PdCu2Sn intermetallic (space group P-6m2, #187) was studied in DFT-r2SCAN, where its density of states N(E) averaged over approximately E_F ± 0.2 eV equals 0.437 states/eV per atom and its mean carrier speed at the Fermi energy equals 7.858 10⁵ m/s.
Within DFT-PBEsol, YAu intermetallic (space group Pm-3m, #221) (cell parameters taken from YRh) is found to have a density of states N(E) averaged over approximately E_F ± 0.2 eV of 0.632 states/eV per atom, a mean carrier speed at the Fermi energy of 6.420 10⁵ m/s, a polarization-averaged intraband plasma energy of 6.222 eV and an orientation-averaged ρλ product of 9.059 10⁻¹⁶ Ω m².
antiperovskite La3InN (space group Pm-3m) was studied in DFT-PBE, where its density of states N(E) averaged over approximately E_F ± 0.2 eV equals 0.498 states/eV per atom.
Within DFT-r2SCAN, VMo3N4 (vanadium molybdenum nitride) (space group P-6m2, #187) is found to have a density of states N(E) averaged over approximately E_F ± 0.2 eV of 0.473 states/eV per atom, a Voigt–Reuss–Hill shear modulus of 206.9 GPa, a Young's modulus (Voigt–Reuss–Hill average) of 522.2 GPa, an elastic stiffness coefficient c11 of 653.9 GPa, an elastic stiffness coefficient c12 of 177.4 GPa and an elastic stiffness coefficient c13 of 211.5 GPa.
Pt was studied in DFT-PBE, where its density of states N(E) averaged over approximately E_F ± 0.2 eV equals 1.778 states/eV per atom and its mean carrier speed at the Fermi energy equals 4.301 10⁵ m/s.
Within DFT-r2SCAN, hexagonal close-packed Y (at 1.5 gigapascals) is found to have a density of states N(E) averaged over approximately E_F ± 0.2 eV of 1.816 states/eV per atom, a mean carrier speed at the Fermi energy of 2.903 10⁵ m/s, a polarization-averaged intraband plasma energy of 4.064 eV, an in-plane Drude plasma frequency of 3.336 eV, a bare c-axis plasma frequency ω_p,c of 5.225 eV and an orientation-averaged ρλ product of 10.50 10⁻¹⁶ Ω m².
Within DFT-PBEsol, hcp Zr (under uniaxial strain of +1.2% in the [11-20] direction) is found to have a density of states N(E) averaged over approximately E_F ± 0.2 eV of 1.022 states/eV per atom, a polarization-averaged intraband plasma energy of 4.151 eV, an orientation-averaged ρλ product of 12.59 10⁻¹⁶ Ω m², a strain energy of 0.835 meV per atom and a uniaxial stress (tension positive) of 0.920 GPa.
NbTiCN (space group P3m1) was studied in AM05, where its density of states N(E) averaged over approximately E_F ± 0.2 eV equals 0.452 states/eV per atom and its mean carrier speed at the Fermi energy equals 3.281 10⁵ m/s.